Relaxed structures from a DFT study of a Si vacancy near the interface of Si3N4 on Si(001)

They can include metastable forms and reference structures, such as a clean host or a free molecule. Learned potentials proposed many of the starting structures, and made any amorphous part.

A periodic cell (H18N72Si162, charge -2), relaxed in r2SCAN:
252
Lattice="11.5491 0 0 0 11.5491 0 0.5542 0.4135 28.1478" pbc="T T T"
N 6.847 3.542 0.019
Si 6.561 8.965 0.038
N 11.387 5.057 0.09
N 6.551 10.652 0.12
H 0.086 6.02 0.284
N 4.028 3.966 0.444
N 4.152 0.256 0.564
Si 9.709 0.461 0.811
Si 9.913 4.567 0.979
Si 9.723 8.471 0.956
Si 2.473 3.488 1.136
Si 5.628 3.811 1.205
Si 2.545 11.54 1.231
Si 2.825 7.729 1.329
Si 5.639 11.427 1.407
Si 5.221 7.836 1.545
Si 9.971 2.368 2.226
Si 2.131 5.67 2.351
Si 9.772 6.39 2.382
Si 5.891 5.807 2.512
Si 9.641 10.192 2.489
Si 5.993 1.924 2.572
Si 2.175 9.643 2.573
Si 2.275 1.82 2.697
Si 5.723 9.681 2.926
Si 8.041 2.144 3.729
Si 0.191 6.04 3.71
Si 0.212 2.131 3.795
Si 7.882 6.03 3.78
Si 0.113 9.858 3.777
Si 3.976 5.756 3.894
Si 7.834 9.822 3.96
Si 4.154 1.913 4.057
Si 3.853 9.712 4.226
Si 0.209 4.086 5.12
Si 7.951 4.054 5.126
Si 0.189 0.197 5.203
Si 7.911 0.242 5.234
Si 0.186 7.895 5.165
Si 4.07 3.907 5.308
Si 3.967 7.675 5.332
Si 7.866 7.856 5.259
Si 4.026 0.098 5.498
Si 9.857 4.017 6.523
Si 9.833 0.138 6.608
Si 2.092 3.993 6.58
Si 6.046 3.997 6.571
Si 2.046 7.798 6.64
Si 5.949 7.789 6.625
Si 9.826 7.809 6.578
Si 6.034 0.148 6.699
Si 2.04 0.161 6.704
Si 9.855 2.107 7.924
Si 2.077 2.11 8.003
Si 6.011 2.113 7.992
Si 2.095 5.878 7.996
Si 6.003 5.877 7.994
Si 9.847 5.885 7.964
Si 2.1 9.721 7.996
Si 6.001 9.709 7.991
Si 9.837 9.723 7.966
Si 4.049 2.102 9.317
Si 7.954 2.102 9.317
Si 4.052 5.872 9.337
Si 4.056 9.71 9.331
Si 11.727 2.09 9.367
Si 0.2 5.859 9.371
Si 7.928 5.86 9.352
Si 0.2 9.687 9.37
Si 7.918 9.678 9.355
Si 0.214 11.663 10.646
Si 4.061 11.676 10.609
Si 7.942 11.687 10.595
Si 4.071 7.774 10.729
Si 4.024 3.978 10.757
Si 7.926 3.968 10.775
Si 11.76 3.982 10.784
Si 7.962 7.746 10.754
Si 0.231 7.751 10.766
Si 6.01 11.696 11.92
Si 9.833 11.625 11.969
Si 2.158 11.679 11.974
Si 5.952 3.916 12.12
Si 2.17 7.75 12.145
Si 6.012 7.711 12.094
Si 2.128 3.95 12.188
Si 9.857 3.985 12.153
Si 9.878 7.752 12.162
Si 6.167 9.769 13.219
Si 9.882 1.969 13.33
Si 2.135 9.774 13.334
Si 5.856 1.944 13.445
Si 9.98 9.752 13.389
Si 2.038 1.958 13.459
Si 2.156 5.847 13.633
Si 5.97 5.784 13.569
Si 9.906 5.862 13.63
Si 4.217 9.827 14.419
Si 7.904 1.893 14.562
Si 8.022 9.699 14.676
Si 11.679 1.576 14.8
Si 0.305 10.169 14.788
Si 3.909 1.898 14.923
Si 7.906 5.752 14.94
Si 4.093 5.741 15.072
Si 11.826 5.905 15.095
Si 4.346 8.022 15.812
Si 11.733 3.64 16.005
Si 8.099 11.637 16.01
Si 7.928 3.626 16.099
Si 7.933 7.807 16.128
Si 0.386 8.185 16.105
Si 4.029 11.387 16.169
Si 3.974 3.638 16.589
Si 2.576 8.796 17.033
N 2.645 10.658 17.11
Si 10.076 0.58 17.321
Si 9.872 3.065 17.316
Si 9.867 8.296 17.324
H 9.612 9.78 17.257
Si 6.057 8.443 17.41
Si 6.138 11.589 17.387
Si 6.177 3.143 17.624
Si 1.731 3.245 17.732
Si 1.226 11.505 17.846
N 6.155 10.025 18.181
N 2.971 7.661 18.389
N 6.276 1.481 18.462
N 1.446 1.619 18.519
H 6.425 6.511 18.684
N 5.807 7.318 18.717
H 11.775 7.447 18.669
N 9.796 4.018 18.872
N 6.639 4.307 18.917
N 1.316 4.546 18.918
H 6.865 9.969 18.927
Si 4.267 6.928 19.328
Si 1.522 7.615 19.314
N 4.017 5.199 19.391
Si 9.816 11.146 19.486
Si 8.218 4.062 19.652
Si 11.312 4.309 19.741
Si 9.695 8.69 19.663
N 10.982 9.832 19.777
Si 1.034 10.366 19.928
Si 0.649 1.405 20.128
Si 5.342 4.342 20.138
N 8.569 10.057 20.125
Si 6.395 1.694 20.199
Si 2.442 5.056 20.17
N 1.889 8.999 20.33
N 10.536 0.874 20.357
H 9.911 1.673 20.418
N 7.806 2.622 20.619
N 1.765 6.566 20.62
N 5.085 2.745 20.673
N 0.421 2.981 20.658
H 3.903 10.328 20.935
N 9.145 7.753 21.027
N 1.432 11.656 21.049
N 8.364 5.05 21.078
N 4.19 7.283 21.134
H 5.983 8.633 21.19
N 10.944 5.155 21.261
Si 2.617 7.902 21.409
N 5.97 0.607 21.519
N 5.739 5.146 21.63
H 6.498 5.814 21.567
Si 8.233 9.217 21.622
Si 9.543 6.169 21.679
N 3.006 4.527 21.756
N 6.516 9.233 21.821
N 3.933 10.505 21.941
Si 8.26 3.605 21.99
Si 11.211 3.569 22.038
Si 4.877 1.86 22.145
Si 4.257 5.805 22.156
Si 5.647 10.635 22.315
Si 2.614 11.596 22.313
N 3.167 1.688 22.371
N 9.761 2.846 22.4
H 11.494 8.845 22.438
Si 2.478 3.224 22.781
H 11.011 11.625 22.806
N 11.259 8.03 22.993
N 2.365 8.205 23.012
N 0.801 3.126 23.202
N 8.91 9.564 23.239
N 9.28 6.428 23.429
N 7.948 3.835 23.715
N 5.431 2.087 23.813
Si 1.085 7.51 23.84
Si 9.784 8.111 23.81
N 10.871 11.545 23.816
N 8.209 0.984 23.865
Si 9.087 2.459 23.908
N 4.201 6.029 23.882
N 2.107 10.932 23.879
N 6.023 10.885 24.023
N 1.349 5.873 24.052
H 4.414 7.971 24.215
Si 9.203 11.108 24.17
N 3.069 3.613 24.333
Si 2.651 9.317 24.278
Si 6.574 0.936 24.45
Si 8.369 5.347 24.478
H 0.577 5.368 24.477
Si 2.808 5.282 24.718
N 4.275 8.869 24.673
Si 11.977 2.809 24.82
Si 0.767 11.592 24.794
N 7.028 6.335 24.881
Si 4.437 2.852 25.04
Si 5.469 5.697 24.991
N 10.271 2.556 25.066
N 1.382 8.489 25.259
Si 5.532 9.811 25.281
N 1.262 1.545 25.54
N 10.088 8.427 25.535
N 5.212 4.193 25.766
N 11.934 4.151 25.882
N 8.792 10.865 25.852
N 9.093 4.909 26.014
N 6.57 1.056 26.199
Si 10.302 3.764 26.244
Si 11.655 9.066 26.233
N 11.86 10.751 26.156
N 3.907 1.779 26.296
N 6.973 8.866 26.28
Si 8.811 9.25 26.342
Si 6.755 7.104 26.438
N 2.796 5.39 26.469
N 4.737 10.618 26.526
N 5.172 6.568 26.556
Si 2.29 1.756 26.933
Si 7.993 0.412 27.032
Si 5.022 0.681 26.989
H 4.027 10.082 27.006
Si 1.405 4.621 27.145
Si 4.425 5.107 27.053
H 10.276 3.279 27.623
Si 8.567 5.101 27.68
N 7.77 6.6 27.687
Si 11.993 11.089 27.832
N 9.036 1.338 27.908
N 2.045 3.223 27.925
H 2.996 8.316 28.044
N 11.611 9.249 28.011
N 2.032 11.914 27.986
H 7.747 2.991 28.115
H 8.367 7.327 28.072
N 8.844 9.015 28.053

A periodic cell (H18N72Si162, charge -2), relaxed in r2SCAN:
252
Lattice="11.5491 0 0 0 11.5491 0 0.5542 0.4135 28.1478" pbc="T T T"
N 6.853 3.54 0.02
Si 6.556 8.95 0.025
N 11.389 5.032 0.07
N 6.546 10.64 0.106
H 0.112 5.985 0.281
N 4.029 3.947 0.45
N 4.145 0.219 0.553
Si 9.698 0.456 0.801
Si 9.909 4.56 0.963
Si 9.707 8.473 0.955
Si 2.468 3.474 1.134
Si 5.63 3.809 1.21
Si 2.534 11.528 1.225
Si 2.799 7.734 1.334
Si 5.633 11.415 1.401
Si 5.2 7.839 1.54
Si 9.941 2.371 2.222
Si 2.106 5.673 2.354
Si 9.743 6.387 2.375
Si 5.863 5.814 2.521
Si 9.606 10.197 2.489
Si 5.967 1.922 2.577
Si 2.141 9.65 2.579
Si 2.245 1.816 2.695
Si 5.694 9.683 2.93
Si 8.004 2.166 3.741
Si 0.155 6.057 3.716
Si 0.176 2.15 3.795
Si 7.845 6.056 3.797
Si 0.073 9.884 3.783
Si 3.94 5.778 3.905
Si 7.795 9.847 3.976
Si 4.116 1.935 4.061
Si 3.816 9.74 4.229
Si 0.147 4.107 5.13
Si 7.89 4.078 5.147
Si 0.13 0.228 5.213
Si 0.126 7.926 5.169
Si 7.855 0.273 5.253
Si 4.009 3.929 5.321
Si 3.905 7.708 5.345
Si 7.801 7.887 5.289
Si 3.967 0.129 5.509
Si 9.792 4.055 6.547
Si 9.773 0.187 6.63
Si 2.023 4.026 6.592
Si 5.973 4.025 6.598
Si 9.768 7.861 6.595
Si 1.974 0.207 6.715
Si 5.965 0.192 6.72
Si 1.976 7.847 6.653
Si 5.863 7.838 6.663
Si 5.915 2.146 8.036
Si 1.984 2.153 8.03
Si 9.773 2.152 7.962
Si 2 5.922 7.999
Si 5.896 5.909 8.021
Si 9.769 5.941 7.977
Si 2.012 9.777 8.014
Si 5.9 9.776 8.036
Si 9.762 9.778 7.99
Si 3.936 2.15 9.366
Si 11.641 2.147 9.414
Si 7.86 2.153 9.356
Si 3.926 5.9 9.368
Si 7.837 5.933 9.352
Si 11.665 5.901 9.394
Si 3.935 9.819 9.386
Si 7.833 9.756 9.376
Si 11.667 9.77 9.406
Si 3.852 0.229 10.737
Si 7.838 0.195 10.653
Si 11.654 0.185 10.719
Si 3.983 7.84 10.706
Si 3.842 4.012 10.823
Si 11.654 4.042 10.839
Si 7.834 4.058 10.772
Si 7.848 7.82 10.759
Si 11.696 7.815 10.764
Si 5.867 0.245 11.941
Si 9.727 0.203 12.048
Si 5.837 4.067 12.065
Si 2.104 7.82 12.119
Si 5.889 7.831 12.109
Si 9.775 7.782 12.134
Si 1.933 0.35 12.203
Si 9.731 3.981 12.183
Si 1.946 3.934 12.348
Si 2.064 9.843 13.306
Si 5.961 9.878 13.276
Si 5.748 2.128 13.352
Si 9.797 9.777 13.352
Si 9.913 2.04 13.495
Si 2.11 5.944 13.609
Si 5.859 5.91 13.562
Si 9.804 5.9 13.602
Si 1.542 2.113 14.065
Si 7.797 2.018 14.454
Si 4.034 10.035 14.565
Si 7.861 9.749 14.664
Si 11.734 9.798 14.702
Si 3.865 2.199 14.818
Si 7.803 5.841 14.906
Si 11.771 5.928 15.015
Si 4.013 5.929 15.116
Si 0.348 0.358 15.692
Si 0.378 3.668 15.819
Si 7.913 11.745 15.89
Si 7.905 3.721 16.02
Si 4.133 8.23 15.961
Si 4.085 0.288 16.132
Si 7.766 7.866 16.122
Si 11.845 8 16.231
Si 4.042 3.8 16.572
Si 9.886 0.708 17.056
Si 9.93 3.151 17.087
H 9.603 9.789 17.125
Si 9.745 8.297 17.267
Si 2.046 11.787 17.338
Si 2.366 8.691 17.371
Si 6.106 11.7 17.362
Si 5.926 8.547 17.451
Si 6.22 3.234 17.598
Si 1.856 3.321 17.66
N 6.112 10.14 18.183
N 2.134 10.257 18.238
N 1.659 1.64 18.433
N 6.317 1.562 18.43
N 2.798 7.452 18.54
N 5.691 7.4 18.746
N 9.886 3.978 18.752
H 6.397 6.667 18.763
N 6.705 4.355 18.906
N 1.386 4.528 18.895
H 11.602 7.177 18.886
H 6.881 10.09 18.864
Si 9.992 11.168 19.253
N 4.069 5.124 19.427
Si 4.209 6.857 19.39
N 11.17 9.884 19.393
Si 1.377 7.339 19.515
Si 8.303 4.059 19.574
Si 9.853 8.725 19.554
Si 11.377 4.244 19.684
Si 1.273 10.153 19.756
Si 0.814 1.372 19.979
N 8.788 10.104 20.036
N 10.697 0.871 20.139
Si 6.46 1.704 20.171
Si 5.437 4.333 20.151
Si 2.51 4.898 20.22
H 10.072 1.659 20.266
N 7.884 2.622 20.549
N 1.644 8.738 20.54
N 0.539 2.924 20.61
N 5.166 2.74 20.681
N 1.777 6.333 20.791
N 1.611 11.543 20.779
N 9.333 7.788 20.948
H 6.186 8.74 20.935
H 4.016 10.236 20.851
N 8.446 5.052 21
N 10.985 5.069 21.208
N 4.181 7.191 21.176
N 6.026 0.588 21.479
Si 2.596 7.726 21.506
Si 8.392 9.26 21.525
N 5.83 5.133 21.643
H 6.539 5.852 21.575
Si 9.627 6.162 21.618
N 6.663 9.257 21.674
N 3.124 4.384 21.785
Si 8.34 3.603 21.918
N 4.017 10.412 21.858
Si 11.279 3.49 21.984
Si 4.92 1.82 22.119
Si 4.316 5.713 22.178
Si 5.732 10.595 22.247
Si 2.675 11.49 22.188
N 3.204 1.59 22.327
N 9.814 2.784 22.337
H 11.611 8.737 22.411
Si 2.528 3.118 22.796
H 11.042 11.566 22.774
N 11.323 7.983 23.025
N 2.425 8.087 23.095
N 0.841 3.054 23.178
N 8.984 9.564 23.183
N 9.293 6.428 23.364
N 8.012 3.824 23.639
N 8.235 0.958 23.832
N 5.455 2.044 23.795
Si 9.12 2.43 23.848
Si 9.822 8.1 23.779
N 2.115 10.856 23.779
N 10.906 11.533 23.785
N 4.232 5.947 23.89
Si 1.116 7.444 23.909
N 6.07 10.83 23.97
N 1.368 5.8 24.068
Si 9.239 11.092 24.146
H 4.447 7.934 24.205
N 3.089 3.532 24.348
Si 2.679 9.263 24.286
Si 6.601 0.891 24.417
Si 8.399 5.335 24.425
H 0.602 5.285 24.491
Si 2.835 5.207 24.715
N 4.311 8.829 24.667
Si 0.812 11.551 24.747
Si 11.996 2.759 24.799
N 7.049 6.303 24.856
N 10.288 2.524 25.025
Si 4.472 2.799 25.043
Si 5.502 5.639 24.993
N 1.411 8.45 25.304
Si 5.567 9.78 25.252
N 1.298 1.5 25.507
N 10.097 8.407 25.515
N 5.244 4.14 25.773
N 8.812 10.843 25.827
N 11.948 4.094 25.875
N 9.105 4.882 25.973
N 11.893 10.728 26.125
N 6.58 1.009 26.166
Si 10.305 3.726 26.211
Si 11.663 9.049 26.233
N 3.928 1.737 26.294
N 6.985 8.844 26.255
Si 8.82 9.23 26.326
Si 6.774 7.079 26.413
N 2.816 5.341 26.461
N 5.2 6.52 26.545
N 4.752 10.585 26.489
Si 2.306 1.726 26.918
Si 5.037 0.636 26.98
H 4.044 10.037 26.96
Si 8.001 11.938 27.012
Si 1.414 4.584 27.136
Si 4.443 5.066 27.05
H 10.25 3.25 27.591
Si 8.58 5.081 27.649
N 7.795 6.586 27.659
Si 11.99 11.085 27.807
N 9.032 1.324 27.886
N 2.054 3.19 27.916
H 8.388 7.312 28.049
H 2.97 8.327 28.05
N 8.839 9.006 28.038
N 11.59 9.257 28.004
N 2.031 11.893 27.974
H 7.743 2.984 28.119

A periodic cell (H18N72Si162, charge -1, net moment 1 μB), relaxed in r2SCAN:
252
Lattice="11.5491 0 0 0 11.5491 0 0.5542 0.4135 28.1478" pbc="T T T"
N 6.848 3.543 0.019
Si 6.561 8.966 0.041
N 11.388 5.059 0.094
N 6.551 10.653 0.122
H 0.083 6.024 0.281
N 4.028 3.967 0.446
N 4.152 0.257 0.568
Si 9.71 0.462 0.812
Si 9.914 4.567 0.979
Si 9.723 8.472 0.959
Si 2.474 3.487 1.138
Si 5.628 3.81 1.204
Si 2.546 11.539 1.233
Si 2.827 7.728 1.326
Si 5.639 11.428 1.409
Si 5.222 7.835 1.544
Si 9.975 2.369 2.224
Si 2.132 5.669 2.348
Si 9.774 6.39 2.381
Si 5.893 5.806 2.508
Si 9.643 10.191 2.491
Si 5.996 1.923 2.57
Si 2.178 9.64 2.573
Si 2.277 1.819 2.698
Si 5.725 9.679 2.925
Si 8.044 2.142 3.725
Si 0.193 6.038 3.706
Si 0.215 2.129 3.792
Si 7.884 6.028 3.775
Si 0.116 9.855 3.776
Si 3.978 5.752 3.889
Si 7.836 9.818 3.957
Si 4.158 1.911 4.055
Si 3.855 9.707 4.225
Si 0.211 4.084 5.114
Si 7.954 4.053 5.119
Si 0.193 0.195 5.198
Si 7.915 0.24 5.227
Si 0.19 7.891 5.16
Si 4.073 3.905 5.302
Si 3.973 7.668 5.328
Si 7.87 7.852 5.253
Si 4.03 0.095 5.494
Si 9.86 4.015 6.515
Si 9.837 0.135 6.6
Si 2.095 3.991 6.571
Si 6.049 3.996 6.562
Si 2.051 7.793 6.633
Si 5.956 7.782 6.618
Si 9.829 7.805 6.57
Si 6.039 0.144 6.691
Si 2.044 0.158 6.697
Si 9.857 2.105 7.913
Si 2.082 2.108 7.992
Si 6.017 2.111 7.978
Si 2.1 5.873 7.988
Si 6.01 5.871 7.991
Si 9.849 5.881 7.956
Si 2.107 9.716 7.985
Si 6.008 9.703 7.977
Si 9.841 9.719 7.956
Si 4.057 2.101 9.3
Si 7.957 2.099 9.305
Si 4.057 5.871 9.329
Si 4.064 9.704 9.315
Si 7.921 9.671 9.344
Si 11.731 2.089 9.351
Si 0.203 5.854 9.358
Si 7.937 5.85 9.353
Si 0.205 9.682 9.356
Si 0.219 11.661 10.624
Si 4.08 11.673 10.582
Si 7.937 11.684 10.574
Si 4.04 3.975 10.741
Si 0.232 7.746 10.75
Si 7.958 7.741 10.745
Si 4.08 7.773 10.719
Si 0.214 3.977 10.769
Si 7.934 3.954 10.777
Si 9.831 11.62 11.935
Si 2.177 11.68 11.933
Si 6.015 11.694 11.911
Si 5.958 3.914 12.118
Si 2.171 7.743 12.124
Si 6.014 7.708 12.094
Si 9.878 7.734 12.141
Si 2.138 3.958 12.158
Si 9.871 3.969 12.152
Si 6.161 9.768 13.213
Si 9.884 1.939 13.324
Si 9.94 9.746 13.348
Si 2.156 9.782 13.293
Si 5.871 1.939 13.438
Si 2.099 1.958 13.413
Si 2.175 5.845 13.615
Si 5.975 5.78 13.569
Si 9.896 5.852 13.617
Si 4.215 9.835 14.419
Si 7.912 1.883 14.566
Si 11.742 1.565 14.724
Si 8.01 9.695 14.676
Si 11.836 10.129 14.692
Si 3.928 1.908 14.922
Si 7.908 5.746 14.945
Si 11.829 5.888 15.048
Si 4.097 5.743 15.073
Si 4.334 8.028 15.81
Si 11.741 3.599 16.03
Si 8.078 11.628 16.016
Si 7.926 3.616 16.099
Si 7.926 7.806 16.128
Si 0.369 8.183 16.12
Si 4.011 11.396 16.166
Si 3.978 3.647 16.593
Si 2.567 8.795 17.039
N 2.605 10.674 17.099
H 9.617 9.795 17.249
Si 9.864 3.045 17.325
Si 9.85 8.308 17.342
Si 10.023 0.549 17.378
Si 6.046 8.444 17.413
Si 6.119 11.588 17.398
Si 6.176 3.142 17.63
Si 1.748 3.257 17.753
Si 1.248 11.54 17.892
N 6.14 10.024 18.187
N 2.962 7.67 18.391
N 6.27 1.48 18.464
N 1.461 1.636 18.547
H 6.414 6.505 18.676
N 5.799 7.315 18.711
H 11.78 7.462 18.663
N 9.796 4.006 18.868
N 6.636 4.306 18.916
N 1.313 4.557 18.921
H 6.838 9.969 18.943
Si 4.262 6.93 19.334
Si 1.52 7.62 19.327
N 4.011 5.201 19.389
Si 9.806 11.149 19.535
Si 8.214 4.06 19.656
Si 11.309 4.313 19.747
Si 9.685 8.699 19.682
N 10.975 9.838 19.798
Si 1.026 10.368 19.955
Si 5.337 4.343 20.142
N 8.559 10.063 20.146
Si 0.649 1.417 20.158
Si 6.39 1.694 20.207
Si 2.44 5.062 20.179
N 1.89 9.005 20.335
N 10.536 0.887 20.373
H 9.909 1.683 20.447
N 7.804 2.621 20.62
N 1.762 6.572 20.627
N 5.082 2.746 20.675
N 0.424 2.995 20.668
H 3.907 10.351 20.935
N 9.132 7.754 21.031
N 8.363 5.05 21.077
N 4.188 7.287 21.134
N 1.427 11.66 21.062
H 5.966 8.619 21.216
N 10.94 5.164 21.259
Si 2.619 7.91 21.42
N 5.964 0.606 21.521
N 5.737 5.151 21.627
H 6.498 5.817 21.566
Si 8.22 9.213 21.642
Si 9.537 6.172 21.685
N 3.006 4.53 21.759
N 6.505 9.231 21.831
N 3.928 10.507 21.944
Si 8.257 3.607 21.994
Si 11.209 3.582 22.049
Si 4.874 1.862 22.152
Si 4.257 5.807 22.163
Si 5.642 10.636 22.326
Si 2.615 11.598 22.328
N 3.163 1.691 22.372
N 9.76 2.852 22.4
H 11.497 8.87 22.477
Si 2.477 3.228 22.789
H 11.011 11.623 22.812
N 11.257 8.032 22.996
N 2.363 8.208 23.018
N 0.8 3.131 23.207
N 8.908 9.563 23.247
N 9.28 6.429 23.431
N 7.946 3.836 23.716
N 5.43 2.088 23.815
Si 1.083 7.511 23.847
Si 9.784 8.11 23.82
N 10.87 11.543 23.82
N 8.208 0.986 23.865
Si 9.086 2.461 23.911
N 4.202 6.032 23.885
N 2.106 10.932 23.887
N 6.022 10.888 24.028
N 1.348 5.873 24.053
H 4.414 7.972 24.221
Si 9.202 11.11 24.177
N 3.071 3.616 24.336
Si 2.651 9.316 24.289
Si 6.573 0.939 24.455
Si 8.367 5.348 24.483
H 0.579 5.37 24.488
Si 2.808 5.285 24.723
N 4.276 8.872 24.674
Si 11.977 2.811 24.825
Si 0.765 11.594 24.802
N 7.028 6.339 24.883
Si 4.437 2.855 25.046
Si 5.469 5.7 24.996
N 10.271 2.558 25.067
N 1.381 8.489 25.265
Si 5.532 9.812 25.289
N 1.262 1.547 25.543
N 10.087 8.428 25.542
N 5.212 4.196 25.768
N 11.934 4.154 25.886
N 8.791 10.867 25.857
N 9.092 4.91 26.016
N 6.57 1.059 26.203
Si 10.301 3.766 26.247
Si 11.655 9.066 26.241
N 11.858 10.751 26.162
N 3.907 1.781 26.299
N 6.972 8.869 26.284
Si 8.81 9.253 26.347
Si 6.755 7.107 26.441
N 2.795 5.393 26.472
N 4.733 10.621 26.528
N 5.171 6.571 26.558
Si 2.289 1.758 26.937
Si 7.993 0.415 27.037
Si 5.021 0.683 26.992
H 4.024 10.085 27.011
Si 1.405 4.623 27.149
Si 4.425 5.11 27.056
H 10.274 3.279 27.625
Si 8.566 5.103 27.682
N 7.771 6.602 27.689
Si 11.994 11.089 27.838
N 9.036 1.34 27.912
N 2.044 3.225 27.928
H 2.998 8.317 28.043
N 11.612 9.248 28.017
N 2.031 11.915 27.99
H 7.748 2.991 28.114
H 8.367 7.329 28.075
N 8.844 9.017 28.057
